DFT results

Q: What does RPBE//rev-vdW-DF2 give for the reaction CH3OH* → CH2OH* + H* on Si-terminated Mo5Si3(110) (remark: not checked against measurements)?
A: The energy change of the surface reaction, each species adsorbed on its own is -0.06 eV.

Q: What does optB88-vdW//rev-vdW-DF2 give for scission of chemisorbed Nb(CH₃NCH₂) into adsorbed Nb and adsorbed CH₃NCH₂ on Si-terminated NbSi₂(10-12) (remark: this method puts whole depositions too far uphill; the surface itself rearranges)?
A: The energy change of the surface reaction, each species adsorbed on its own is 0.29 eV.

Q: What does ωB97M-V//r2SCAN+rVV10 give for the reaction NH3(g) → NH2* + H* (dissociative adsorption; NH2 goes to the Ga atom and H to the N atom) at two bonded surface atoms (bare Ga and bare N) on clean GaN(10-10) with one Al atom substituted at the nearest same-type surface site not bonded to the reaction site (surface supercell of 1.32 nm²) (remark: not checked against measurements)?
A: The reaction energy with the separated reactants as the zero of energy, to the product is -2.18 eV.

Q: What does RPBE//rev-vdW-DF2 give for the loss of CH₃CH(CH₂)CH₃ from Ti(CH₃CH(CH₂)CH₃)F₃* to form TiF₃* + CH₃CH(CH₂)CH₃* on γ-TiAl(110) (Al-terminated) (remark: this method puts whole depositions too far uphill; may include the slab's own magnetism)?
A: The energy change of the surface reaction, each species adsorbed on its own is 0.42 eV.

Task: estimate the rev-vdW-DF2 result for the dissociation Al(C₂H₅)₂(acac)* → Al(C₂H₅)₂* + acac* on the Al/Rh-terminated RhAl(110) surface (acac: acetylacetonate) (remark: this method puts whole depositions too far uphill).
Answer: energy change of the surface reaction, each species adsorbed on its own 0.69 eV

Task: estimate the optB88-vdW//rev-vdW-DF2 result for the reaction Ni(dmap)* → Ni(CH3N(CH3)CH2C(CH3)O)* + H* on Al/Ni-terminated NiAl(110) (dmap: 1-dimethylamino-2-propoxide) (remark: this method puts whole depositions too far uphill).
Answer: energy change of the surface reaction, each species adsorbed on its own 0.83 eV

Task: estimate the optB88-vdW//r2SCAN+rVV10 result for the reaction Mo(CO)6 → Mo(CO)5* + CO* at a full inhibitor layer of methanethiol (bound by MeSH → CH3S* + ½ H2; 7.8 per nm²), less one molecule per cell, on clean Mo(110) surface (supercell area of 1.54 nm²) (remark: not checked against measurements; other bonds change too; the inhibitors move aside, over an unknown barrier).
Answer: E(adsorbed products) − E(separated reactants) -0.14 eV

Q: What does HSE06-D3(BJ)//r2SCAN+rVV10 give for the etch step CCl4(g) → CCl3 (near the surface, with no covalent bond to it) + Cl (on 1 Si), where the CCl3 is held as a cation (CCl4 breaking its C-Cl bond) on bare β-Si3N4(0001) (1.50 nm² cell) (remark: not checked against measurements; its electronic state is in doubt; the surface is metastable, as it has a lower form)?
A: The product energy minus the sum of the isolated reactant energies is -0.78 eV.

Q: What does optB88-vdW//rev-vdW-DF2 give for NHN* dissociation to NH* + N* at the (110) surface of tungsten (remark: not checked against measurements)?
A: The energy change of the surface reaction, each species adsorbed on its own is -2.33 eV.

Q: What does r2SCAN+rVV10 give for the reaction Hf(NEtMe)4 → Hf(NEtMe)3* + NEtMe* (Hf(NEtMe)4 = tetrakis(ethylmethylamido)hafnium) on bare a-HfO₂ (supercell area of 1.19 nm²) (remark: not checked against measurements; one patch of a glass that a learned potential made)?
A: The annealed-surface reaction energy, separated reactants to adsorbed products is -4.46 eV.

Q: What does r2SCAN+rVV10//rev-vdW-DF2 give for the formation of NH* and OH* from NH₂* and O* on Si-terminated MoSi₂(10-11) (hexagonal phase) (remark: not checked against measurements)?
A: The energy change of the surface reaction, each species adsorbed on its own is 0.51 eV.

Q: What does rev-vdW-DF2 give for the elementary step HN(CH₃)₂* + * → N(CH₃)₂* + H* on CoSi₂(111) with Si termination (remark: not checked against measurements)?
A: The energy change of the surface reaction, each species adsorbed on its own is -0.05 eV.

Q: What does r2SCAN+rVV10 give for the etch step *RuBr + *Br → RuBr2(g) (the Ru is an adatom, and takes Br from the terrace) on Br-covered Ru(0001) (4.0 Br atoms per nm² on the terrace) (cell area 1.01 nm²) (remark: not checked against measurements; the open-shell product is less sure)?
A: The ΔE_rxn including desorption of the products is 5.16 eV, the desorption energy of the product molecule is 5.09 eV and the product desorption energy, starting from its lowest-energy adsorption mode found is 5.23 eV.

Q: What does RPBE//r2SCAN+rVV10 give for the reaction Hacac → acac* + H* (by O-H scission, with the H going to the surface's N; Hacac = acetylacetone (enol)) on bare (100) face of TiN (supercell area of 1.16 nm²) (remark: not checked against measurements)?
A: The E(adsorbed products) − E(separated reactants) is 0.34 eV.

Q: What does RPBE//rev-vdW-DF2 give for the reaction SiC* → C* + Si* on Si-terminated Mo3Si(110) (remark: not checked against measurements)?
A: The energy change of the surface reaction, each species adsorbed on its own is 0.43 eV.

Q: What does PBE0-D3(BJ) on r2SCAN+rVV10 geometries give for the reaction Al-N + H2O → Al-OH + H-N of one molecule with one Al-N bond in a-Al₃O₃N (attack at Al with 2 O and 2 N nearest neighbors, breaking a typical 1.82 Å bond to N, which has 4 Al neighbors and bond angles of 106°, 115° and 127° with that bond) (remark: the same calculation in r2SCAN+rVV10 missed its lab check on reaction energies; a learned potential made the glass; other bonds change too; the search is unsure in glasses with a metal; the attacked bond doesn't fully break)?
A: The reaction energy ΔE referenced to the isolated molecule and the bare glass, negative if favorable is 0.02 eV.

Task: estimate the rev-vdW-DF2 result for the reaction CH3CH(CH3)NH2* → CH3CH(CH3)NH* + H* on Ni/Si-terminated NiSi(111) (remark: not checked against measurements).
Answer: energy change of the surface reaction, each species adsorbed on its own -0.36 eV

Task: estimate the RPBE//rev-vdW-DF2 result for CH₃N(CH₃)CH₂C(CH₂)O* ⟶ CH₃N(CH₃)CHC(CH₂)O* + H* at the Ni-terminated (100) facet of δ-phase Ni₂Si (lattice constants b < a < c) (remark: not checked against measurements).
Answer: energy change of the surface reaction, each species adsorbed on its own 0.40 eV

Q: What does optB88-vdW//rev-vdW-DF2 give for CH₃CH₂CH₂CH* dissociation to CH₃CH₂CH₂C* + H* at the (111) surface of iridium (remark: not checked against measurements)?
A: The energy change of the surface reaction, each species adsorbed on its own is -0.82 eV.

Q: What does rev-vdW-DF2 give for CH₃F_ad → CH₃_ad + F_ad on IrSi (011) (Si-terminated, axes b < a < c) (remark: not checked against measurements)?
A: The energy change of the surface reaction, each species adsorbed on its own is -2.65 eV.

Q: What does rev-vdW-DF2//r2SCAN+rVV10 give for the reaction O-H* + SiMe3Cl → O-SiMe2Cl* + CH4 (first ligand exchange) on alpha-cristobalite SiO₂ (101) surface, single silanol coverage 4.9 /nm² (surface supercell of 1.63 nm²) (remark: not checked against measurements; other bonds change too)?
A: The ΔE_rxn from the separated reactants to the separated products is -1.41 eV, the ΔE_rxn from the separated reactants to the adsorbed products, prior to desorption is -1.51 eV and the desorption energy E_des (gaseous product) is 0.10 eV.

Q: What does r2SCAN+rVV10 give for the reaction Ti-O + H2O → Ti-OH + H-O of one molecule with one Ti-O bond in a-TiO₂ (search over bonds of this kind, lowest result) (remark: this method missed its lab check on reaction energies; a learned potential made the glass; the search is unsure in glasses with a metal; the attacked bond doesn't fully break)?
A: The reaction energy ΔE referenced to the isolated molecule and the bare glass, negative if favorable is -0.90 eV.

Task: estimate the ωB97M-V//r2SCAN+rVV10 result for the reaction PH2(tBu) → PH(tBu)* + H* (opening one of the surface's Si-Si bonds; PH2(tBu) = (tert-butyl)phosphine) on (110)-oriented silicon terminated with one hydrogen per topmost surface atom (supercell area of 1.25 nm²) (remark: not checked against measurements).
Answer: E(adsorbed products) − E(separated reactants) 0.02 eV

Task: estimate the r2SCAN+rVV10//rev-vdW-DF2 result for the surface reaction CH₃CN(ads) + O(ads) → CH₂CN(ads) + OH(ads) on Cu(111) (remark: not checked against measurements).
Answer: energy change of the surface reaction, each species adsorbed on its own -0.18 eV

Q: What does PBE0-D3(BJ) on r2SCAN+rVV10 geometries give for the reaction Ta-O + H2 → Ta-H + H-O of one molecule with one Ta-O bond in a-Ta₂O₅ (attack on Ta bonded to 6 O, cleaving one typical 1.95 Å bond to O that bridges 2 Ta at 145°) (remark: the same calculation in r2SCAN+rVV10 missed its lab check on reaction energies; a learned potential made the glass; other bonds change too; the search is unsure in glasses with a metal; reducing the cations instead may be far more favourable; the attacked bond doesn't fully break)?
A: The reaction energy ΔE referenced to the isolated molecule and the bare glass, negative if favorable is 1.23 eV.

Task: estimate the r2SCAN+rVV10//rev-vdW-DF2 result for splitting of cyclo[CH(SiH₂)CHCHCHCH]* into cyclopentadienyl* and SiH₂* on CsCl-type RuSi(110) with mixed Ru/Si termination (remark: not checked against measurements).
Answer: energy change of the surface reaction, each species adsorbed on its own 0.68 eV

Q: What does RPBE//rev-vdW-DF2 give for the reaction Pt(CH2)(CH3)2(Cp)* → Pt(CH3)2(Cp)* + CH2* on Si-terminated PtSi(011) (axes b < a < c) (remark: this method puts whole depositions too far uphill)?
A: The energy change of the surface reaction, each species adsorbed on its own is 0.25 eV.

Task: estimate the rev-vdW-DF2//r2SCAN+rVV10 result for the reaction O-H* + Ru(dmpd)2 → O-Ru(dmpd)* + Hdmpd (Ru(dmpd)2 = bis(2,4-dimethylpentadienyl)ruthenium) on hydroxylated (-111) surface of monoclinic ZrO₂, with 4.5 bridging OH groups per nm² (supercell area of 1.33 nm²) (remark: not checked against measurements).
Answer: E(adsorbed products) − E(separated reactants) -0.29 eV, ΔE_rxn (separated reactants → separated products) 0.96 eV, reaction energy from the separated reactants to the separated products, with the surface annealed 0.23 eV and desorption energy E_des of the gas-phase product 1.24 eV

Task: estimate the RPBE//rev-vdW-DF2 result for SiHN(CH₃)₂(ads) → N(CH₃)₂(ads) + SiH(ads) on C49-TiSi₂(021) (Si termination, a < c < b) (remark: not checked against measurements).
Answer: energy change of the surface reaction, each species adsorbed on its own -0.28 eV

Task: estimate the RPBE//r2SCAN+rVV10 result for the etch step *Zn + *OH + HF(g) → *Zn-F + H2O(g) (HF turning OH into H2O) on hydroxylated wurtzite ZnO(0001), with 5.6 bridging OH per nm² (cell area 1.08 nm²) (remark: not checked against measurements; the polar slab has an unscreened field; the product is barely a minimum).
Answer: ΔE_rxn (separated reactants → adsorbed products, before desorption) -0.81 eV and desorption energy of the product molecule 0.36 eV

Q: What does HSE06-D3(BJ)//r2SCAN+rVV10 give for the reaction O-H* + HfCl4 → O-HfCl3* + HCl at a full inhibitor layer of (dimethylamino)trimethylsilane (bound by SiMe3(NMe2) + H* → SiC3H9* + C2H7N; 2.7 per nm²), less one molecule per cell, on amorphous WO3 with 4.1 OH per nm² (a model of tungsten's native oxide) (1.46 nm² cell) (remark: not checked against measurements; one patch of a glass that a learned potential made)?
A: The ΔE_rxn (separated reactants → separated products) is 0.13 eV.

Task: estimate the r2SCAN+rVV10//rev-vdW-DF2 result for the reaction CH3OH* → CH3* + OH* on Al-terminated Al3Ti(110) (remark: not checked against measurements).
Answer: energy change of the surface reaction, each species adsorbed on its own -1.28 eV